Computed values

LDA run on Ga3Al3PAs5 (space group P1), neutral P on the Al site (P_{Al}) (site 2 of 3), 24-atom cell, chemical potentials of the pure elements (remark: doubtful: it includes the strain energy of another functional's geometry) finished: formation energy = 2.50 eV
r2SCAN+D3(BJ) run on Hf4SSe7 (space group Pm), neutral vacant Se site (Va_{Se}) (site 3 of 7), 24-atom cell, chemical potentials of the pure elements finished: formation energy = 4.21 eV
HSE06 run on MgAu2Sn (space group P4/mmm), neutral B in an interstitial position (B_{i}), 32-atom cell, chemical potentials of the pure elements (remark: doubtful: it includes the strain energy of another functional's geometry) finished: formation energy = 2.49 eV
PET-OMat-S (machine-learned potential) run on SrPt3Ga2 (space group P6/mmm), neutral vacant Sr site (Va_{Sr}), 36-atom cell, chemical potentials of the pure elements finished: formation energy = 2.71 eV
PBEsol run on Mg2CdZnTe4 (space group Pmm2), neutral vacant Te site (Va_{Te}) (next to 2 Cd and 2 Mg), 32-atom cell, chemical potentials of the pure elements finished: formation energy = 2.63 eV
LDA run on ZrSn2O6 (space group P-31m), neutral vacant O site (Va_{O}), 27-atom cell, chemical potentials of the pure elements (remark: doubtful: it includes the strain energy of another functional's geometry) finished: formation energy = 4.29 eV
LDA run on In7GaAs6Sb2 (space group Pm), neutral O in an interstitial position (O_{i}), 32-atom cell, chemical potentials of the pure elements (remark: doubtful: it includes the strain energy of another functional's geometry) finished: formation energy = -1.61 eV
HSE06 run on SnGeTe2 (space group C2), neutral vacant Ge site (Va_{Ge}) (site 2 of 3), 36-atom cell, chemical potentials of the pure elements (remark: doubtful: it includes the strain energy of another functional's geometry) finished: formation energy = 0.50 eV
LAK run on CaRu6P4 (space group P-6m2), neutral Ru vacancy (4-fold site), 33-atom cell, from the pure elements (remark: doubtful: it includes the strain energy of another functional's geometry) finished: formation energy = 0.85 eV
MACE-MPA-0 (machine-learned potential) run on Ti3Ta2Ge3 (space group P63/mcm), neutral vacant Ti site (Va_{Ti}), 32-atom cell, chemical potentials of the pure elements finished: formation energy = 2.55 eV
r2SCAN+D3(BJ)-ATM run on Hf7ZrN8 (space group P-1), neutral vacant Hf site (Va_{Hf}) (site 1 of 4), 32-atom cell, chemical potentials of the pure elements (remark: doubtful: it includes the strain energy of another functional's geometry) finished: formation energy = 1.62 eV
PBEsol run on LaPt4Zn6 (space group P-6m2), neutral Zn vacancy (12-fold site), 33-atom cell, from the pure elements (remark: doubtful) finished: formation energy = 1.73 eV